Calculated properties

HSE gives Cd3HgSe4 in P3m1 (on the lattice of Cd3HgS4) a calculated bandgap of 1.23 eV.
HISS gives Ag₂GeSTe₂ in Cmc2₁, no. 36 a calculated bandgap of 0.95 eV.
MS2 gives YAu₂In₂ in I4/mmm, no. 139 a calculated bandgap of 0.00 eV.
rVV10 predicts that Ni₂Te in Cmcm, no. 63 ((010) biaxial strain, ε = +0.5%) has a calculated bandgap of 0.00 eV.